Computed values

Within transition-state theory on rev-vdW-DF2//r²SCAN+rVV10, RuO4 adsorbed on a full inhibitor layer of CF3COOH (bound by CF3COOH + NH2* → C2O2F3* + NH3; 3.4 per nm²), less one molecule per cell, on amorphous Si3N4 with 4.3 NH2 and 4.3 NH per nm² (1.16 nm² cell, gas at 10 Pa) (remark: not checked against measurements; one patch of a glass that a learned potential made; the slab has a lower form; with estimated vibrations) is found to have a log10 of the equilibrium fractional coverage by the intact molecule, ignoring reactions (250 °C) of -7.8.
MoCl5 adsorbed on a full inhibitor layer of (dimethylamino)dimethyl(octyl)silane (bound by SiMe2(nOct)(NMe2) → SiC11H26N* + CH3*; 1.3 per nm²) on bare (110) face of tungsten (1.48 nm² cell, gas at 10 Pa) was studied in transition-state theory on rev-vdW-DF2//r²SCAN+rVV10 (remark: not checked against measurements; the inhibitors move aside, over an unknown barrier; with estimated vibrations), where its log10 of the equilibrium fractional coverage by the intact molecule, ignoring reactions (400 °C) equals 0.0.
Pentakis(dimethylamido)tantalum adsorbed on a full inhibitor layer of bis(dimethylamino)dimethylsilane (bound by SiMe2(NMe2)2 + H* → SiC4H12N* + C2H7N; 0.7 per nm²) on amorphous SiO2 with a methylated surface, used as a model of SiOCH, having 2.8 Si-CH3 and 1.4 OH per square nanometer (1.45 nm² cell, gas at 10 Pa) was studied in transition-state theory on r²SCAN+rVV10 (remark: not checked against measurements; one patch of a glass that a learned potential made; the slab may have a lower form; with estimated vibrations), where its log10 of the equilibrium fractional coverage by the intact molecule, ignoring reactions (250 °C) equals -9.5.
Within transition-state theory on optB88-vdW//r²SCAN+rVV10, (dimethylamino)trimethylsilane adsorbed on clean TiC(100) (1.21 nm² cell, gas at 10 Pa) (remark: not checked against measurements) is found to have a log10 of the equilibrium fractional coverage by the intact molecule, ignoring reactions (250 °C) of -5.2.
Within transition-state theory on ωB97M-V//r²SCAN+rVV10, tricarbonyl(trimethylenemethane)ruthenium adsorbed on a full inhibitor layer of acetylacetone (enol) (bound by Hacac + OH* → C5H7O2* + H2O; 3.3 per nm²), less one molecule per cell, on a-HfO2 slab with 6.7 surface OH per nm² (1.19 nm² cell, gas at 10 Pa) (remark: not checked against measurements; one patch of a glass that a learned potential made; with estimated vibrations) is found to have a log10 of the equilibrium fractional coverage by the intact molecule, ignoring reactions (250 °C) of -8.9.
Within transition-state theory on r²SCAN+rVV10, (1,3-cyclohexadiene)(p-cymene)ruthenium adsorbed on a full inhibitor layer of bis(dimethylamino)dimethylsilane (bound by SiMe2(NMe2)2 → SiC6H17N2* + ½ H2; 1.9 per nm²) on bare (0001) face of ruthenium (1.57 nm² cell, gas at 10 Pa) (remark: not checked against measurements; with estimated vibrations) is found to have a log10 of the equilibrium fractional coverage by the intact molecule, ignoring reactions (250 °C) of -8.4.
Tricarbonyl(2,3-dimethylbutadiene)ruthenium adsorbed on a full inhibitor layer of butanethiol (bound by BuSH → C4H9S* + ½ H2; 5.6 per nm²), less one molecule per cell, on bare TiN(100) (1.78 nm² cell, gas at 10 Pa) was studied in transition-state theory on rev-vdW-DF2//r²SCAN+rVV10 (remark: not checked against measurements; its electronic state is in doubt; the reference layer relaxed to a lower form; with estimated vibrations), where its log10 of the equilibrium fractional coverage by the intact molecule, ignoring reactions (250 °C) equals -11.6.
Within transition-state theory on r²SCAN+rVV10, MoO2Cl2 adsorbed on a full inhibitor layer of 1-octanethiol (bound by OctSH + OH* → C8H17S* + H2O; 4.5 per nm²) on a-Al2O3 slab with 7.2 surface OH per nm² (1.11 nm² cell, gas at 10 Pa) (remark: not checked against measurements; one patch of a glass that a learned potential made; the slab has a lower form; with estimated vibrations) is found to have a log10 of the equilibrium fractional coverage by the intact molecule, ignoring reactions (400 °C) of -10.3.
Within transition-state theory on rev-vdW-DF2//r²SCAN+rVV10, MoCl5 adsorbed on a full inhibitor layer of acetic acid (bound by AcOH + OH* → C2H3O2* + H2O; 4.5 per nm²) on hydroxylated monoclinic ZrO2(-111), with 4.5 bridging OH per nm² (1.33 nm² cell, gas at 10 Pa) (remark: not checked against measurements; with estimated vibrations) is found to have a log10 of the equilibrium fractional coverage by the intact molecule, ignoring reactions (400 °C) of -9.0.
Within transition-state theory on rev-vdW-DF2//r²SCAN+rVV10, tetrakis(dimethylamido)molybdenum adsorbed on a full inhibitor layer of (dimethylamino)trimethylsilane (bound by SiMe3(NMe2) → SiC5H14N* + ½ H2; 2.0 per nm²) on bare (110) face of molybdenum (1.54 nm² cell, gas at 10 Pa) (remark: not checked against measurements; with estimated vibrations) is found to have a log10 of the equilibrium fractional coverage by the intact molecule, ignoring reactions (250 °C) of -10.4.
Tricarbonyl(trimethylenemethane)ruthenium adsorbed on a full inhibitor layer of butylamine (bound by BuNH2 → C4H10N* + ½ H2; 6.1 per nm²), less one molecule per cell, on bare (111) face of copper (1.48 nm² cell, gas at 10 Pa) was studied in transition-state theory on rev-vdW-DF2//r²SCAN+rVV10 (remark: not checked against measurements; with estimated vibrations), where its log10 of the equilibrium fractional coverage by the intact molecule, ignoring reactions (250 °C) equals -10.3.
MoO2Br2 adsorbed on (3 NH2 + 1 NH3) per 4 top Al atoms on AlN(0001) (1.00 nm² cell, gas at 10 Pa) was studied in transition-state theory on r²SCAN+rVV10 (remark: not checked against measurements; includes a surface proton's move; the polar slab has an unscreened field), where its log10 of the equilibrium fractional coverage by the intact molecule, ignoring reactions (250 °C) equals -8.3.
MoCl5 adsorbed on a full inhibitor layer of butanethiol (bound by BuSH + OH* → C4H9S* + H2O; 2.7 per nm²), less one molecule per cell, on a-TiO2 slab with 4.1 surface OH per nm² (1.46 nm² cell, gas at 10 Pa) was studied in transition-state theory on HSE06-D3(BJ)//r²SCAN+rVV10 (remark: not checked against measurements; one patch of a glass that a learned potential made; with estimated vibrations), where its log10 of the equilibrium fractional coverage by the intact molecule, ignoring reactions (400 °C) equals -0.6.
PCl3 adsorbed on clean Si(100)-p(2×2) with buckled dimers (1.18 nm² cell, gas at 10 Pa) was studied in transition-state theory on rev-vdW-DF2//r²SCAN+rVV10 (remark: this method missed its lab check on desorption), where its log10 of the equilibrium fractional coverage by the intact molecule, ignoring reactions (250 °C) equals -4.8.